Formula; System; Theory; Remark; E_f(q = +2, EF = E_VBM) [eV]; E_f(q = +1, EF = E_VBM) [eV]; E_f(q = 0, EF = E_VBM) [eV]; Formation energy for EF in the middle of the band gap [eV]
rhombohedral BaTiO3; Ge dopant on a Ba site (GeBa), under the most favourable growth conditions for the dopant, Δμ_Ge = 0 eV and Δμ_Ba = -4.09 eV relative to the elemental phases; r2SCAN with HSE06 band edges; not checked against measurements; -2.23; -0.35; 1.21; 1.21